{"compound": "tetragonal CeAsSb", "space_group": "P4/nmm, #129", "method": "PBEsol+D3(BJ)", "remark": "doubtful: the average over energy may be far from the value at the Fermi level itself, and can even change the other way", "density of states within about 0.4 eV of the Fermi level [states/eV per atom]": 1.753}
{"compound": "trigonal Pt₃Co₅Pd₂", "space_group": "P3m1, #156", "method": "PBEsol+DMFT", "calculated band gap [eV]": 0.00}
{"compound": "monoclinic NaLa₂TaO₆", "space_group": "P2₁/c, #14", "system": "-1.5% (001) biaxial strain", "method": "r2SCAN meta-GGA", "energy relative to the unstrained cell [meV/atom]": 4.331, "mean in-plane stress, positive in tension [GPa]": -3.227}
{"compound": "rhombohedral MgCd₄SeTe₄", "space_group": "R3m, #160", "method": "PBE0-1/3", "calculated smallest direct gap [eV]": 2.514}
{"compound": "cubic K₂PdF₆ (potassium hexafluoropalladate(IV))", "space_group": "Fm3̄m, #225", "method": "PET-MAD-S 1.6 (machine-learned potential)", "remark": "without LO-TO splitting", "highest zone-center phonon [cm-1]": 598}
{"compound": "cubic Au₂CuIn", "space_group": "Fm3̄m, #225", "method": "PET-OMAD-S (machine-learned potential)", "formation energy [eV/atom]": -0.08}
{"compound": "tetragonal CaCo₂As₂", "space_group": "I4/mmm, #139", "method": "AM05", "magnetic moment [μB/atom]": 0.26}
{"compound": "orthorhombic HfSnS₂Te₂", "space_group": "Imma, #74", "system": "+1.2% (001) biaxial strain", "method": "GGA-PBEsol", "volume [Å³/atom]": 26.9}
{"compound": "monoclinic Cd₃N₂ (cadmium nitride)", "space_group": "C2/m, #12", "system": "keeping the Ca₃N₂ lattice", "method": "EV93", "calculated band gap [eV]": 0.00}
{"compound": "CaSiBr6", "space_group": "R-3", "method": "EV93", "remark": "doubtful", "hole mass (harmonic mean over directions) [m_e]": 4.052}
{"compound": "orthorhombic HfZr₇", "space_group": "Immm, #71", "system": "+1.2% (100) biaxial strain", "method": "r2SCAN meta-GGA", "longest distance from Zr to its first shell of neighbours [Å]": 3.381, "strain normal to the (100) plane [%]": -0.549}
{"compound": "tetragonal MnCu₄Hg₅", "space_group": "P4/mmm, #123", "system": "-2.4% (001) biaxial strain", "method": "OFR2", "density of states within about 0.2 eV of the Fermi level [states/eV per atom]": 0.351, "spin polarisation near the Fermi level [%]": -16.10, "largest spin moment on one atom [μB]": 3.958}
{"compound": "tetragonal Cs₂In₂Bi₂S", "space_group": "I4/mmm, #139", "method": "GGA-PBEsol", "volume [Å³/atom]": 38.4}
{"compound": "Ba3CaLa2N4", "space_group": "Pm", "system": "at 4.5 GPa", "method": "r2SCAN meta-GGA", "lattice constant a [Å]": 6.428, "lattice constant b [Å]": 3.704, "lattice constant c [Å]": 9.997, "density [g/cm³]": 5.607, "mean distance to the nearest neighbour [Å]": 2.554, "shortest distance from La to its first shell of neighbours [Å]": 2.583}
{"compound": "monoclinic Sr₂YScAg₄Zn₄", "space_group": "C2/m, #12", "method": "GGA-PBEsol", "density of states within about 0.4 eV of the Fermi level [states/eV per atom]": 0.730}
{"compound": "SNF3", "space_group": "Pnma", "system": "at 6 GPa", "method": "HSE06+D3", "longest distance from N to its first shell of neighbours [Å]": 1.397}
{"compound": "hexagonal Zr₃C", "space_group": "P6₃22, #182", "method": "MS1", "remark": "doubtful: the average over energy may be far from the value at the Fermi level itself, and can even change the other way", "density of states within about 0.2 eV of the Fermi level [states/eV per atom]": 0.891}
{"compound": "orthorhombic dibismuth triselenide", "space_group": "Pnma, #62", "system": "-0.75% (001) biaxial strain", "method": "r2SCAN meta-GGA", "hole mass (harmonic mean over directions) [m_e]": 0.584, "energy relative to the unstrained cell [meV/atom]": 0.574, "mean in-plane stress, positive in tension [GPa]": -0.384, "experiment": "unstrained Bi2Se3 (R-3m): hole mass = 0.125 m_e"}
{"compound": "tetragonal NbTa₂Fe₃", "space_group": "P4/mmm, #123", "method": "WC", "magnetic moment [μB/atom]": 0.46}
{"compound": "CoCu3C6N6", "space_group": "P-31m", "system": "on the lattice of CoAg3C6N6", "method": "r2SCAN meta-GGA", "remark": "doubtful: two programs disagree under PBEsol", "hole mass (harmonic mean over directions) [m_e]": 2.065}
{"compound": "rhombohedral BeHg₃Te₃S", "space_group": "R3m, #160", "method": "TPSS", "remark": "doubtful: it includes the strain energy of another functional's geometry", "formation energy [eV/atom]": -0.17}
{"compound": "monoclinic Si₃GeC₆", "space_group": "Cm, #8", "system": "ε_[100] = +2.4%, uniaxial", "method": "GGA-PBEsol", "median energy of the optical transitions [eV]": 6.607, "energy relative to the unstrained cell [meV/atom]": 9.177, "uniaxial stress, positive in tension [GPa]": 12.34}
{"compound": "rhombohedral ScTiP₂", "space_group": "R3̄m, #166", "system": "keeping the ScHfP₂ lattice", "method": "PBEsol+DMFT", "largest lasting moment of a d shell in the paramagnet [μB]": 0.185, "largest instantaneous moment of a d shell [μB]": 1.575, "mass enhancement of the quasiparticles": 1.175}
{"compound": "trigonal Ga₈P₄As₃Sb", "space_group": "P3m1, #156", "system": "ε_[112̄0] = +2%, uniaxial", "method": "PET-OMAD-S (machine-learned potential)", "volume [Å³/atom]": 22.2}